1. TiTaN2 (I41/amd), fluorine at an interstitial site (F_{i}), p(F2) = 1 bar, compound formation neglected: PBEsol on rescaled r2SCAN geometries (remark: not checked against measurements; the real crystal is probably full of vacancies, unlike this ideal one) common logarithm of the equilibrium F-to-host atom ratio in solid solution at 100 °C -33.6, common logarithm of the equilibrium F-to-host atom ratio in solid solution at 400 °C -20.4, common logarithm of the equilibrium F-to-host atom ratio in solid solution at 800 °C -14.2
2. NiSi2 (Fm-3m), fluorine at an interstitial site (F_{i}), in equilibrium with HF and H2 at 1 bar each, compound phases excluded: PBEsol on rescaled r2SCAN geometries (remark: not checked against measurements) common logarithm of the equilibrium F-to-host atom ratio in solid solution at 100 °C -34.2, common logarithm of the equilibrium F-to-host atom ratio in solid solution at 400 °C -21.0, common logarithm of the equilibrium F-to-host atom ratio in solid solution at 800 °C -14.8
3. Pd (Fm-3m), fluorine at an interstitial site (F_{i}), p(F2) = 1 bar, compound formation neglected: DFT (r2SCAN) (remark: not checked against measurements; run without spin, though r2SCAN would give the crystal moments) common logarithm of the equilibrium F-to-host atom ratio in solid solution at 100 °C -17.1, common logarithm of the equilibrium F-to-host atom ratio in solid solution at 400 °C -11.3, common logarithm of the equilibrium F-to-host atom ratio in solid solution at 800 °C -8.5
4. TiB2 (P6/mmm), interstitial F, under 1 bar of F2, if no compound forms: r2SCAN+rVV10 on rescaled r2SCAN geometries (remark: not checked against measurements) common logarithm of the equilibrium F-to-host atom ratio in solid solution at 100 °C -54.4, common logarithm of the equilibrium F-to-host atom ratio in solid solution at 400 °C -32.2, common logarithm of the equilibrium F-to-host atom ratio in solid solution at 800 °C -21.9